Computed values

formula, space group, case, theory, remark, result, experiment
LuCrO3, Pnma, -, PBE+U, not the ground state, largest atomic spin magnetic moment 2.835 μ_B, "ordered moment 2.51 μB (for Cr, 4.2 K)"
VO2, "Imma, #74", ferromagnetic configuration, LDA, -, largest atomic spin magnetic moment 0.921 μ_B, -
CdCu3SnSiO8, R3m, -, PBE, -, largest atomic spin magnetic moment 0.595 μ_B, -
NaCrSe2, "R-3m, #166", -, r2SCAN, -, largest atomic spin magnetic moment 3.182 μ_B, "ordered moment 2.36 μB (for Cr, powder neutron diffraction)"
Sr3CaV2O9, "P-62c, #190", -, PBE+U, -, largest atomic spin magnetic moment 0.000 μ_B, -
CuMn2AsSe4, "Cm, #8", -1% (001) biaxial strain, PBEsol, -, largest atomic spin magnetic moment 3.873 μ_B; energy relative to the unstrained structure 0.950 meV atom⁻¹; avg. in-plane stress (+ = tension) -0.618 GPa, -
Gd3Co2Ni7, "R-3m, #166", -, PBE+U, -, largest atomic spin magnetic moment 6.990 μ_B, -
CrNiSe2, "P-3m1, #164", +1.6% [1-100] uniaxial strain, HSEsol, -, largest atomic spin magnetic moment 3.202 μ_B, -